Relaxed structures from a DFT study of the bcc Mo(001) / 6.7 N atoms per nm² / bcc Mo(001) junction

They can include metastable forms and reference structures, such as a clean host or a free molecule. Learned potentials proposed many of the starting structures, and made any amorphous part.

The stack (84 Mo and 4 N atoms), relaxed in r2SCAN under constraints:
88
Lattice="7.0454 0 0 2.8182 8.4545 0 0 0 35" pbc="T T F"
Mo 4.932 0.705 6.5
Mo 0.705 2.114 6.5
Mo 3.523 3.523 6.5
Mo 6.341 4.932 6.5
Mo 2.114 6.341 6.5
Mo 4.932 7.75 6.5
Mo 0 0 8.075
Mo 2.818 1.409 8.075
Mo 5.636 2.818 8.075
Mo 1.409 4.227 8.075
Mo 4.227 5.636 8.075
Mo 7.045 7.045 8.075
Mo 4.932 0.705 9.651
Mo 0.705 2.114 9.651
Mo 3.523 3.523 9.651
Mo 6.341 4.932 9.651
Mo 2.114 6.341 9.651
Mo 4.932 7.75 9.651
Mo 0.002 0.004 11.228
Mo 2.82 1.407 11.232
Mo 5.641 2.815 11.223
Mo 1.412 4.225 11.225
Mo 4.225 5.638 11.165
Mo 7.042 7.05 11.232
Mo 0.706 2.11 12.782
Mo 3.522 3.502 12.82
Mo 6.362 4.926 12.812
Mo 9.143 6.35 12.753
Mo 4.941 7.768 12.815
Mo 4.933 0.71 12.86
Mo 4.221 5.636 14.138
Mo 7.042 0.003 14.375
Mo 2.827 1.398 14.442
Mo 5.638 2.826 14.373
Mo 1.412 4.213 14.367
Mo 7.063 7.058 14.436
Mo 7.728 2.123 15.798
Mo 2.143 6.298 15.797
Mo 4.917 0.781 16.138
Mo 6.287 4.981 16.078
N 4.277 5.607 16.139
Mo 4.946 7.702 16.093
Mo 3.638 3.553 16.172
Mo 2.521 1.289 17.739
N 4.236 2.157 17.745
N 0.845 2.405 17.776
Mo 5.986 2.992 17.827
Mo 1.457 4.347 17.778
N 9.178 6.488 17.778
Mo 7.107 7.053 17.778
Mo 9.806 8.385 17.784
Mo 4.264 5.684 18.133
Mo 4.932 0.753 19.449
Mo 3.59 3.496 19.506
Mo 4.962 7.775 19.54
Mo 6.37 4.982 19.562
Mo 0.723 2.108 19.765
Mo 2.141 6.337 19.771
Mo 0.019 0.008 21.146
Mo 2.856 1.409 21.122
Mo 5.655 2.834 21.121
Mo 7.063 7.072 21.106
Mo 1.445 4.225 21.156
Mo 4.265 5.638 21.186
Mo 4.961 0.717 22.702
Mo 3.549 3.527 22.707
Mo 6.369 4.941 22.727
Mo 4.965 7.765 22.719
Mo 0.731 2.122 22.767
Mo 2.142 6.347 22.765
Mo 0.029 0.008 24.291
Mo 2.847 1.417 24.291
Mo 5.665 2.826 24.291
Mo 1.438 4.235 24.291
Mo 4.256 5.645 24.291
Mo 7.075 7.054 24.291
Mo 4.961 0.713 25.866
Mo 0.734 2.122 25.866
Mo 3.552 3.531 25.866
Mo 6.37 4.94 25.866
Mo 2.143 6.349 25.866
Mo 4.961 7.758 25.866
Mo 0.029 0.008 27.442
Mo 2.847 1.417 27.442
Mo 5.665 2.826 27.442
Mo 1.438 4.235 27.442
Mo 4.256 5.645 27.442
Mo 7.075 7.054 27.442

The stack (84 Mo and 4 N atoms), relaxed in r2SCAN under constraints:
88
Lattice="7.0454 0 0 2.8182 8.4545 0 0 0 35" pbc="T T F"
Mo 4.932 0.705 6.5
Mo 0.705 2.114 6.5
Mo 3.523 3.523 6.5
Mo 6.341 4.932 6.5
Mo 2.114 6.341 6.5
Mo 4.932 7.75 6.5
Mo 0 0 8.075
Mo 2.818 1.409 8.075
Mo 5.636 2.818 8.075
Mo 1.409 4.227 8.075
Mo 4.227 5.636 8.075
Mo 7.045 7.045 8.075
Mo 4.932 0.705 9.651
Mo 0.705 2.114 9.651
Mo 3.523 3.523 9.651
Mo 6.341 4.932 9.651
Mo 2.114 6.341 9.651
Mo 4.932 7.75 9.651
Mo 2.816 1.409 11.235
Mo 5.639 2.821 11.229
Mo 1.414 4.235 11.18
Mo 4.23 5.639 11.232
Mo 7.048 7.045 11.22
Mo 9.859 8.448 11.179
Mo 0.705 2.11 12.738
Mo 4.923 0.713 12.83
Mo 3.533 3.521 12.832
Mo 6.32 4.935 12.841
Mo 2.112 6.336 12.785
Mo 4.951 7.745 12.835
Mo 1.412 4.221 14.179
Mo 2.815 8.439 14.176
Mo 2.852 1.414 14.434
Mo 5.615 2.847 14.431
Mo 7.041 7.057 14.378
Mo 4.245 5.644 14.456
Mo 0.706 2.117 15.833
Mo 4.964 0.732 16.109
Mo 6.371 4.939 16.11
Mo 4.885 7.771 16.081
N 7.041 0.146 16.155
Mo 3.525 3.561 16.154
N 1.46 4.308 16.163
Mo 2.11 6.311 16.188
Mo 6.98 7.112 17.48
Mo 2.811 1.477 17.845
N 0.727 2.152 17.846
Mo 4.238 5.634 17.832
Mo 5.687 2.838 17.894
Mo 0.092 0.047 18.144
Mo 1.433 4.148 18.152
Mo 4.908 0.667 19.524
Mo 6.36 5.002 19.545
N 7.077 7.061 19.455
Mo 3.573 3.532 19.555
Mo 9.137 6.373 19.554
Mo 4.982 7.736 19.574
Mo 0.713 2.101 19.863
Mo 2.849 1.416 21.204
Mo 5.641 2.832 21.181
Mo 4.241 5.639 21.151
Mo 1.439 4.245 21.253
Mo 2.837 8.437 21.258
Mo 7.058 7.044 21.443
Mo 4.953 0.725 22.81
Mo 3.533 3.529 22.791
Mo 6.349 4.92 22.809
Mo 2.147 6.336 22.808
Mo 4.928 7.759 22.811
Mo 0.719 2.122 22.854
Mo 0.017 0.005 24.393
Mo 2.835 1.414 24.393
Mo 5.653 2.823 24.393
Mo 1.426 4.232 24.393
Mo 4.244 5.641 24.393
Mo 7.062 7.05 24.393
Mo 4.949 0.71 25.969
Mo 0.722 2.119 25.969
Mo 3.54 3.528 25.969
Mo 6.358 4.937 25.969
Mo 2.131 6.346 25.969
Mo 4.949 7.755 25.969
Mo 0.017 0.005 27.544
Mo 2.835 1.414 27.544
Mo 5.653 2.823 27.544
Mo 1.426 4.232 27.544
Mo 4.244 5.641 27.544
Mo 7.062 7.05 27.544

The stack (83 Mo and 4 N atoms), relaxed in r2SCAN under constraints:
87
Lattice="7.0454 0 0 2.8182 8.4545 0 0 0 35" pbc="T T F"
Mo 4.932 0.705 6.5
Mo 0.705 2.114 6.5
Mo 3.523 3.523 6.5
Mo 6.341 4.932 6.5
Mo 2.114 6.341 6.5
Mo 4.932 7.75 6.5
Mo 0 0 8.075
Mo 2.818 1.409 8.075
Mo 5.636 2.818 8.075
Mo 1.409 4.227 8.075
Mo 4.227 5.636 8.075
Mo 7.045 7.045 8.075
Mo 4.932 0.705 9.651
Mo 0.705 2.114 9.651
Mo 3.523 3.523 9.651
Mo 6.341 4.932 9.651
Mo 2.114 6.341 9.651
Mo 4.932 7.75 9.651
Mo 2.824 1.409 11.23
Mo 5.632 2.819 11.234
Mo 8.451 4.228 11.213
Mo 4.228 5.634 11.216
Mo 7.045 7.045 11.204
Mo 2.824 8.453 11.217
Mo 7.745 2.104 12.731
Mo 4.942 0.684 12.803
Mo 3.511 3.541 12.796
Mo 6.329 4.928 12.809
Mo 2.116 6.345 12.804
Mo 4.934 7.753 12.821
Mo 8.403 4.26 14.333
Mo 7.053 7.023 14.32
Mo 2.886 1.395 14.394
Mo 5.587 2.816 14.416
Mo 4.225 5.669 14.369
Mo 2.856 8.429 14.363
Mo 0.718 2.104 15.648
Mo 3.359 3.806 15.937
N 4.276 2.086 15.996
Mo 6.352 5.054 16.095
Mo 9.092 6.359 16.071
Mo 5.049 7.663 16.082
Mo 4.992 0.291 16.16
Mo 5.644 2.768 17.533
Mo 0.255 0.124 17.631
Mo 2.87 1.545 17.57
N 7.753 2.156 17.592
Mo 8.367 4.146 17.645
N 5.823 6.416 17.625
Mo 4.012 5.544 17.675
N 8.35 7.573 17.696
Mo 4.944 0.596 19.175
Mo 6.347 5.02 19.163
Mo 9.082 6.358 19.17
Mo 5.047 7.69 19.174
Mo 3.533 3.513 19.269
Mo 0.72 2.089 19.55
Mo 2.868 1.37 20.808
Mo 5.629 2.805 20.8
Mo 1.411 4.229 20.837
Mo 4.234 5.612 20.801
Mo 7.058 7.021 20.85
Mo 2.853 8.408 20.827
Mo 4.952 0.681 22.388
Mo 3.536 3.506 22.402
Mo 6.35 4.911 22.39
Mo 2.132 6.321 22.387
Mo 4.946 7.725 22.384
Mo 0.718 2.091 22.468
Mo 2.834 1.386 23.966
Mo 5.652 2.796 23.966
Mo 1.424 4.205 23.966
Mo 4.243 5.614 23.966
Mo 7.061 7.023 23.966
Mo 2.834 8.432 23.966
Mo 4.947 0.682 25.542
Mo 0.72 2.091 25.542
Mo 3.538 3.5 25.542
Mo 6.356 4.909 25.542
Mo 2.129 6.318 25.542
Mo 4.947 7.727 25.542
Mo 2.834 1.386 27.117
Mo 5.652 2.796 27.117
Mo 1.424 4.205 27.117
Mo 4.243 5.614 27.117
Mo 7.061 7.023 27.117
Mo 2.834 8.432 27.117

The stack (82 Mo and 4 N atoms), relaxed in r2SCAN under constraints:
86
Lattice="7.0454 0 0 2.8182 8.4545 0 0 0 35" pbc="T T F"
Mo 4.932 0.705 6.5
Mo 0.705 2.114 6.5
Mo 3.523 3.523 6.5
Mo 6.341 4.932 6.5
Mo 2.114 6.341 6.5
Mo 4.932 7.75 6.5
Mo 0 0 8.075
Mo 2.818 1.409 8.075
Mo 5.636 2.818 8.075
Mo 1.409 4.227 8.075
Mo 4.227 5.636 8.075
Mo 7.045 7.045 8.075
Mo 4.932 0.705 9.651
Mo 0.705 2.114 9.651
Mo 3.523 3.523 9.651
Mo 6.341 4.932 9.651
Mo 2.114 6.341 9.651
Mo 4.932 7.75 9.651
Mo 7.04 0.005 11.226
Mo 2.818 1.408 11.218
Mo 5.634 2.821 11.221
Mo 8.45 4.229 11.188
Mo 4.227 5.637 11.208
Mo 7.053 7.047 11.221
Mo 4.922 0.701 12.805
Mo 7.74 2.109 12.803
Mo 3.518 3.547 12.76
Mo 6.346 4.911 12.811
Mo 2.12 6.354 12.779
Mo 4.941 7.728 12.761
Mo 1.466 4.228 14.234
Mo 2.796 1.433 14.421
Mo 5.512 2.838 14.369
Mo 4.305 5.662 14.43
Mo 6.983 7.063 14.381
Mo 2.931 8.406 14.384
N 1.538 0.467 15.874
Mo 5.071 0.59 15.895
Mo 7.566 2.19 15.947
N 3.949 2.416 15.92
Mo 2.142 6.316 15.891
N 5.614 6.458 15.884
Mo 6.696 4.786 15.997
Mo 2.556 3.806 16.742
Mo 2.811 1.187 17.358
Mo 5.353 2.805 17.424
Mo 4.387 5.711 17.395
Mo 7.065 7.071 17.423
Mo 2.951 8.366 17.429
N 7.341 3.593 17.53
Mo 0.804 2.16 18.946
Mo 5.02 0.669 19.04
Mo 6.483 4.865 19.012
Mo 2.199 6.283 19.013
Mo 5.014 7.701 19.091
Mo 3.589 3.508 19.165
Mo 2.89 1.367 20.592
Mo 5.726 2.775 20.595
Mo 1.515 4.211 20.622
Mo 4.333 5.606 20.597
Mo 7.151 6.999 20.579
Mo 2.893 8.409 20.573
Mo 5.027 0.666 22.176
Mo 0.794 2.077 22.163
Mo 3.619 3.486 22.2
Mo 6.43 4.9 22.168
Mo 2.206 6.311 22.185
Mo 5.024 7.718 22.174
Mo 2.907 1.373 23.739
Mo 5.725 2.782 23.739
Mo 1.498 4.191 23.739
Mo 4.316 5.6 23.739
Mo 7.134 7.009 23.739
Mo 2.907 8.418 23.739
Mo 5.021 0.668 25.314
Mo 0.793 2.077 25.314
Mo 3.612 3.486 25.314
Mo 6.43 4.895 25.314
Mo 2.203 6.305 25.314
Mo 5.021 7.714 25.314
Mo 2.907 1.373 26.89
Mo 5.725 2.782 26.89
Mo 1.498 4.191 26.89
Mo 4.316 5.6 26.89
Mo 7.134 7.009 26.89
Mo 2.907 8.418 26.89

The stack (84 Mo and 4 N atoms, net moment 1.3 μB), relaxed in r2SCAN under constraints:
88
Lattice="7.0454 0 0 2.8182 8.4545 0 0 0 35" pbc="T T F"
Mo 4.932 0.705 6.5
Mo 0.705 2.114 6.5
Mo 3.523 3.523 6.5
Mo 6.341 4.932 6.5
Mo 2.114 6.341 6.5
Mo 4.932 7.75 6.5
Mo 0 0 8.075
Mo 2.818 1.409 8.075
Mo 5.636 2.818 8.075
Mo 1.409 4.227 8.075
Mo 4.227 5.636 8.075
Mo 7.045 7.045 8.075
Mo 4.932 0.705 9.651
Mo 0.705 2.114 9.651
Mo 3.523 3.523 9.651
Mo 6.341 4.932 9.651
Mo 2.114 6.341 9.651
Mo 4.932 7.75 9.651
Mo 7.044 0 11.186
Mo 2.821 1.408 11.23
Mo 5.644 2.815 11.192
Mo 8.453 4.227 11.186
Mo 4.23 5.635 11.23
Mo 7.053 7.043 11.192
Mo 4.928 0.705 12.81
Mo 0.709 2.113 12.809
Mo 3.521 3.523 12.822
Mo 6.337 4.933 12.81
Mo 2.118 6.34 12.809
Mo 4.931 7.751 12.822
Mo 5.618 2.823 14.248
Mo 1.438 4.219 14.216
Mo 7.027 7.05 14.248
Mo 2.847 8.446 14.216
Mo 2.848 1.399 14.46
Mo 4.257 5.626 14.461
Mo 4.778 0.755 16.225
Mo 0.881 2.055 16.231
N 5.812 2.759 16.215
Mo 3.463 3.54 16.215
N 1.435 4.219 16.215
Mo 6.187 4.982 16.225
Mo 2.29 6.282 16.231
N 7.22 6.986 16.215
Mo 4.873 7.767 16.215
N 2.843 8.447 16.215
Mo 2.852 1.397 17.947
Mo 4.261 5.624 17.947
Mo 5.618 2.823 18.174
Mo 1.434 4.219 18.206
Mo 7.027 7.051 18.174
Mo 2.844 8.446 18.206
Mo 4.927 0.705 19.636
Mo 0.709 2.113 19.634
Mo 3.52 3.524 19.618
Mo 6.336 4.933 19.636
Mo 2.118 6.34 19.634
Mo 4.929 7.751 19.618
Mo 7.042 0.001 21.239
Mo 2.821 1.408 21.19
Mo 5.641 2.816 21.232
Mo 8.451 4.229 21.239
Mo 4.23 5.635 21.19
Mo 7.05 7.043 21.232
Mo 4.931 0.706 22.794
Mo 7.748 2.114 22.793
Mo 3.521 3.523 22.792
Mo 6.34 4.933 22.794
Mo 9.157 6.341 22.793
Mo 4.93 7.75 22.792
Mo 0 0 24.368
Mo 2.818 1.409 24.368
Mo 5.637 2.818 24.368
Mo 1.409 4.227 24.368
Mo 4.227 5.636 24.368
Mo 7.046 7.045 24.368
Mo 4.932 0.704 25.944
Mo 0.705 2.114 25.944
Mo 3.523 3.523 25.944
Mo 6.341 4.932 25.944
Mo 2.114 6.341 25.944
Mo 4.932 7.75 25.944
Mo 0 0 27.519
Mo 2.818 1.409 27.519
Mo 5.637 2.818 27.519
Mo 1.409 4.227 27.519
Mo 4.227 5.636 27.519
Mo 7.046 7.045 27.519

The stack (84 Mo and 4 N atoms, net moment 0.6 μB), relaxed in r2SCAN under constraints:
88
Lattice="7.0454 0 0 2.8182 8.4545 0 0 0 35" pbc="T T F"
Mo 4.932 0.705 6.5
Mo 0.705 2.114 6.5
Mo 3.523 3.523 6.5
Mo 6.341 4.932 6.5
Mo 2.114 6.341 6.5
Mo 4.932 7.75 6.5
Mo 0 0 8.075
Mo 2.818 1.409 8.075
Mo 5.636 2.818 8.075
Mo 1.409 4.227 8.075
Mo 4.227 5.636 8.075
Mo 7.045 7.045 8.075
Mo 4.932 0.705 9.651
Mo 0.705 2.114 9.651
Mo 3.523 3.523 9.651
Mo 6.341 4.932 9.651
Mo 2.114 6.341 9.651
Mo 4.932 7.75 9.651
Mo 2.811 1.404 11.233
Mo 5.633 2.815 11.224
Mo 1.412 4.229 11.228
Mo 4.231 5.637 11.229
Mo 7.051 7.043 11.233
Mo 2.817 8.45 11.175
Mo 4.918 0.705 12.819
Mo 0.709 2.128 12.765
Mo 3.525 3.523 12.783
Mo 6.338 4.936 12.79
Mo 9.151 6.322 12.817
Mo 4.947 7.746 12.833
Mo 9.859 8.444 14.174
Mo 2.837 1.391 14.44
Mo 5.633 2.809 14.373
Mo 1.412 4.229 14.416
Mo 4.221 5.647 14.408
Mo 7.041 7.05 14.443
Mo 7.7 2.047 15.849
Mo 3.531 3.524 15.81
Mo 6.362 4.959 15.835
Mo 2.144 6.42 16.129
Mo 4.968 0.655 16.181
Mo 4.89 7.771 16.193
N 2.814 8.433 16.19
Mo 2.876 1.42 17.819
N 7.785 2.307 17.81
Mo 5.515 2.773 17.823
N 3.492 3.503 17.814
Mo 1.505 4.33 17.786
N 6.383 4.841 17.818
Mo 4.255 5.566 17.816
Mo 6.996 6.976 17.825
Mo 0.015 0.009 18.184
Mo 4.919 0.689 19.534
Mo 2.134 6.375 19.529
Mo 4.953 7.745 19.537
Mo 7.729 2.094 19.794
Mo 3.524 3.529 19.829
Mo 6.376 4.937 19.81
Mo 2.832 1.386 21.184
Mo 5.636 2.8 21.22
Mo 1.42 4.232 21.229
Mo 4.227 5.646 21.18
Mo 7.055 7.049 21.166
Mo 2.821 8.436 21.242
Mo 4.942 0.698 22.78
Mo 0.716 2.105 22.829
Mo 3.53 3.519 22.84
Mo 6.345 4.931 22.836
Mo 2.114 6.336 22.779
Mo 4.94 7.745 22.774
Mo 2.825 1.402 24.365
Mo 5.643 2.812 24.365
Mo 1.416 4.221 24.365
Mo 4.234 5.63 24.365
Mo 7.052 7.039 24.365
Mo 2.825 8.448 24.365
Mo 4.939 0.698 25.94
Mo 0.711 2.107 25.94
Mo 3.529 3.516 25.94
Mo 6.348 4.925 25.94
Mo 2.12 6.334 25.94
Mo 4.939 7.743 25.94
Mo 2.825 1.402 27.515
Mo 5.643 2.812 27.515
Mo 1.416 4.221 27.515
Mo 4.234 5.63 27.515
Mo 7.052 7.039 27.515
Mo 2.825 8.448 27.515

The stack (84 Mo and 4 N atoms, net moment 0.6 μB), relaxed in r2SCAN under constraints:
88
Lattice="7.0454 0 0 2.8182 8.4545 0 0 0 35" pbc="T T F"
Mo 4.932 0.705 6.5
Mo 0.705 2.114 6.5
Mo 3.523 3.523 6.5
Mo 6.341 4.932 6.5
Mo 2.114 6.341 6.5
Mo 4.932 7.75 6.5
Mo 0 0 8.075
Mo 2.818 1.409 8.075
Mo 5.636 2.818 8.075
Mo 1.409 4.227 8.075
Mo 4.227 5.636 8.075
Mo 7.045 7.045 8.075
Mo 4.932 0.705 9.651
Mo 0.705 2.114 9.651
Mo 3.523 3.523 9.651
Mo 6.341 4.932 9.651
Mo 2.114 6.341 9.651
Mo 4.932 7.75 9.651
Mo 2.826 1.4 11.178
Mo 5.637 2.814 11.182
Mo 8.45 4.23 11.18
Mo 4.223 5.642 11.232
Mo 7.053 7.05 11.245
Mo 2.826 8.45 11.236
Mo 4.947 0.684 12.832
Mo 0.704 2.098 12.799
Mo 3.522 3.531 12.793
Mo 6.331 4.951 12.752
Mo 9.159 6.355 12.848
Mo 4.932 7.741 12.855
Mo 2.815 1.391 14.206
Mo 5.647 2.823 14.193
Mo 1.414 4.237 14.203
Mo 4.243 5.654 14.466
Mo 7.057 7.043 14.497
Mo 2.824 8.416 14.509
Mo 6.281 4.941 15.828
Mo 4.996 0.713 16.21
N 2.884 1.481 16.197
Mo 0.678 1.975 16.202
N 5.724 2.731 16.197
Mo 3.573 3.6 16.224
N 1.554 4.099 16.189
Mo 2.165 6.285 16.175
Mo 4.971 7.826 16.193
N 6.4 4.97 17.839
Mo 4.331 5.636 17.851
Mo 7.072 6.976 17.852
Mo 2.844 8.396 17.861
Mo 2.832 1.384 18.178
Mo 5.698 2.879 18.184
Mo 1.424 4.252 18.167
Mo 4.986 0.689 19.537
Mo 0.741 2.088 19.631
Mo 3.55 3.528 19.619
Mo 2.166 6.349 19.559
Mo 4.968 7.733 19.575
Mo 6.374 4.937 19.854
Mo 2.861 1.392 21.217
Mo 5.672 2.789 21.249
Mo 1.464 4.216 21.242
Mo 4.247 5.641 21.188
Mo 7.096 7.062 21.182
Mo 2.864 8.442 21.155
Mo 4.969 0.69 22.774
Mo 0.744 2.095 22.781
Mo 3.57 3.515 22.787
Mo 6.387 4.926 22.838
Mo 2.154 6.343 22.775
Mo 4.971 7.74 22.775
Mo 2.86 1.399 24.358
Mo 5.678 2.808 24.358
Mo 1.451 4.217 24.358
Mo 4.269 5.626 24.358
Mo 7.087 7.035 24.358
Mo 2.86 8.444 24.358
Mo 4.974 0.694 25.933
Mo 0.746 2.104 25.933
Mo 3.564 3.513 25.933
Mo 6.383 4.922 25.933
Mo 2.155 6.331 25.933
Mo 4.974 7.74 25.933
Mo 2.86 1.399 27.509
Mo 5.678 2.808 27.509
Mo 1.451 4.217 27.509
Mo 4.269 5.626 27.509
Mo 7.087 7.035 27.509
Mo 2.86 8.444 27.509

One of the parted halves (48 Mo and 2 N atoms), relaxed in r2SCAN with the first 18 atoms held:
50
Lattice="7.0454 0 0 2.8182 8.4545 0 0 0 35" pbc="T T F"
Mo 0 0 24.368
Mo 2.818 1.409 24.368
Mo 5.637 2.818 24.368
Mo 1.409 4.227 24.368
Mo 4.227 5.636 24.368
Mo 7.046 7.045 24.368
Mo 4.932 0.704 25.944
Mo 0.705 2.114 25.944
Mo 3.523 3.523 25.944
Mo 6.341 4.932 25.944
Mo 2.114 6.341 25.944
Mo 4.932 7.75 25.944
Mo 0 0 27.519
Mo 2.818 1.409 27.519
Mo 5.637 2.818 27.519
Mo 1.409 4.227 27.519
Mo 4.227 5.636 27.519
Mo 7.046 7.045 27.519
N 5.638 2.819 16.046
N 7.047 7.047 16.045
Mo 4.933 0.706 16.521
Mo 6.342 4.93 16.521
Mo 7.576 2.173 16.596
Mo 3.698 3.464 16.596
Mo 8.984 6.401 16.596
Mo 5.109 7.69 16.595
Mo 7.038 0.002 17.993
Mo 2.826 1.407 17.993
Mo 8.448 4.229 17.992
Mo 4.236 5.634 17.993
Mo 5.637 2.818 18.167
Mo 7.046 7.046 18.167
Mo 4.932 0.704 19.667
Mo 0.725 2.107 19.677
Mo 3.504 3.53 19.677
Mo 6.342 4.933 19.667
Mo 2.135 6.334 19.677
Mo 4.912 7.758 19.677
Mo 2.814 1.41 21.194
Mo 5.637 2.818 21.229
Mo 1.415 4.226 21.194
Mo 4.223 5.638 21.194
Mo 7.046 7.046 21.229
Mo 2.823 8.454 21.194
Mo 4.932 0.705 22.804
Mo 0.706 2.113 22.819
Mo 3.522 3.523 22.819
Mo 6.341 4.932 22.804
Mo 2.115 6.341 22.818
Mo 4.931 7.75 22.819

One of the parted halves (42 Mo and 2 N atoms), relaxed in r2SCAN with the first 18 atoms held:
44
Lattice="7.0454 0 0 2.8182 8.4545 0 0 0 35" pbc="T T F"
Mo 4.932 0.705 6.5
Mo 0.705 2.114 6.5
Mo 3.523 3.523 6.5
Mo 6.341 4.932 6.5
Mo 2.114 6.341 6.5
Mo 4.932 7.75 6.5
Mo 0 0 8.075
Mo 2.818 1.409 8.075
Mo 5.636 2.818 8.075
Mo 1.409 4.227 8.075
Mo 4.227 5.636 8.075
Mo 7.045 7.045 8.075
Mo 4.932 0.705 9.651
Mo 0.705 2.114 9.651
Mo 3.523 3.523 9.651
Mo 6.341 4.932 9.651
Mo 2.114 6.341 9.651
Mo 4.932 7.75 9.651
Mo 7.043 0.001 11.247
Mo 2.818 1.409 11.22
Mo 5.639 2.817 11.247
Mo 8.452 4.228 11.247
Mo 4.227 5.636 11.22
Mo 7.048 7.045 11.247
Mo 4.955 0.697 12.797
Mo 7.726 2.121 12.797
Mo 3.523 3.523 12.802
Mo 6.364 4.925 12.797
Mo 9.136 6.348 12.797
Mo 4.932 7.75 12.802
Mo 2.818 1.409 14.279
Mo 4.227 5.637 14.278
Mo 0.003 0 14.454
Mo 5.633 2.819 14.453
Mo 1.411 4.227 14.453
Mo 7.043 7.047 14.454
Mo 4.762 0.761 15.861
Mo 0.874 2.06 15.861
Mo 3.524 3.526 15.938
Mo 6.173 4.986 15.86
Mo 2.28 6.287 15.86
Mo 4.932 7.747 15.938
N 2.818 1.411 16.4
N 4.227 5.638 16.4

One of the parted halves (42 Mo and 2 N atoms), relaxed in r2SCAN with the first 18 atoms held:
44
Lattice="7.0454 0 0 2.8182 8.4545 0 0 0 35" pbc="T T F"
Mo 0 0 24.368
Mo 2.818 1.409 24.368
Mo 5.637 2.818 24.368
Mo 1.409 4.227 24.368
Mo 4.227 5.636 24.368
Mo 7.046 7.045 24.368
Mo 4.932 0.704 25.944
Mo 0.705 2.114 25.944
Mo 3.523 3.523 25.944
Mo 6.341 4.932 25.944
Mo 2.114 6.341 25.944
Mo 4.932 7.75 25.944
Mo 0 0 27.519
Mo 2.818 1.409 27.519
Mo 5.637 2.818 27.519
Mo 1.409 4.227 27.519
Mo 4.227 5.636 27.519
Mo 7.046 7.045 27.519
N 3.521 3.525 17.618
N 4.934 7.753 17.617
Mo 2.818 1.412 18.08
Mo 4.225 5.632 18.08
Mo 5.468 2.871 18.159
Mo 1.574 4.172 18.159
Mo 6.877 7.103 18.157
Mo 2.989 8.402 18.158
Mo 4.929 0.705 19.566
Mo 0.707 2.113 19.566
Mo 6.339 4.933 19.563
Mo 2.117 6.341 19.564
Mo 3.523 3.522 19.74
Mo 4.932 7.75 19.74
Mo 7.022 0.007 21.222
Mo 2.818 1.409 21.217
Mo 5.659 2.811 21.222
Mo 8.431 4.235 21.222
Mo 4.227 5.637 21.217
Mo 7.069 7.038 21.221
Mo 4.935 0.703 22.772
Mo 7.747 2.114 22.772
Mo 3.523 3.523 22.799
Mo 6.344 4.931 22.772
Mo 9.156 6.342 22.771
Mo 4.932 7.75 22.798

One of the parted halves (36 Mo and 3 N atoms), relaxed in r2SCAN with the first 18 atoms held:
39
Lattice="7.0454 0 0 2.8182 8.4545 0 0 0 35" pbc="T T F"
Mo 4.932 0.705 6.5
Mo 0.705 2.114 6.5
Mo 3.523 3.523 6.5
Mo 6.341 4.932 6.5
Mo 2.114 6.341 6.5
Mo 4.932 7.75 6.5
Mo 0 0 8.075
Mo 2.818 1.409 8.075
Mo 5.636 2.818 8.075
Mo 1.409 4.227 8.075
Mo 4.227 5.636 8.075
Mo 7.045 7.045 8.075
Mo 4.932 0.705 9.651
Mo 0.705 2.114 9.651
Mo 3.523 3.523 9.651
Mo 6.341 4.932 9.651
Mo 2.114 6.341 9.651
Mo 4.932 7.75 9.651
Mo 2.83 1.41 11.215
Mo 5.637 2.843 11.195
Mo 8.446 4.243 11.216
Mo 4.242 5.623 11.184
Mo 7.02 7.025 11.198
Mo 2.833 8.441 11.184
Mo 4.941 0.691 12.74
Mo 7.735 2.109 12.716
Mo 2.122 6.339 12.72
Mo 3.515 3.53 12.87
Mo 6.338 4.931 12.883
Mo 4.917 7.744 12.869
Mo 7.059 0.125 14.334
Mo 5.696 2.639 14.308
Mo 4.058 5.682 14.292
Mo 7.281 7.114 14.342
Mo 2.82 1.384 14.369
Mo 8.399 4.17 14.362
N 0.81 2.107 14.812
N 2.084 6.181 14.824
N 4.706 0.764 14.855

One of the parted halves (48 Mo and 1 N atoms), relaxed in r2SCAN with the first 18 atoms held:
49
Lattice="7.0454 0 0 2.8182 8.4545 0 0 0 35" pbc="T T F"
Mo 0 0 24.368
Mo 2.818 1.409 24.368
Mo 5.637 2.818 24.368
Mo 1.409 4.227 24.368
Mo 4.227 5.636 24.368
Mo 7.046 7.045 24.368
Mo 4.932 0.704 25.944
Mo 0.705 2.114 25.944
Mo 3.523 3.523 25.944
Mo 6.341 4.932 25.944
Mo 2.114 6.341 25.944
Mo 4.932 7.75 25.944
Mo 0 0 27.519
Mo 2.818 1.409 27.519
Mo 5.637 2.818 27.519
Mo 1.409 4.227 27.519
Mo 4.227 5.636 27.519
Mo 7.046 7.045 27.519
N 7.045 7.046 16.035
Mo 4.862 0.552 16.604
Mo 7.582 2.111 16.634
Mo 3.706 3.525 16.631
Mo 6.402 5.087 16.603
Mo 9.03 6.419 16.612
Mo 5.059 7.672 16.613
Mo 7.043 0.013 18.025
Mo 2.818 1.422 17.99
Mo 5.639 2.818 18.046
Mo 1.408 4.216 17.989
Mo 4.231 5.624 18.027
Mo 7.046 7.046 18.189
Mo 4.935 0.727 19.685
Mo 0.712 2.115 19.677
Mo 3.517 3.522 19.675
Mo 6.338 4.91 19.685
Mo 2.135 6.328 19.68
Mo 4.91 7.763 19.68
Mo 0.001 0.002 21.209
Mo 2.814 1.413 21.192
Mo 5.637 2.818 21.214
Mo 1.414 4.224 21.191
Mo 4.227 5.634 21.209
Mo 7.046 7.046 21.227
Mo 4.934 0.705 22.816
Mo 0.706 2.114 22.82
Mo 3.522 3.523 22.819
Mo 6.34 4.931 22.816
Mo 2.117 6.339 22.82
Mo 4.929 7.752 22.82
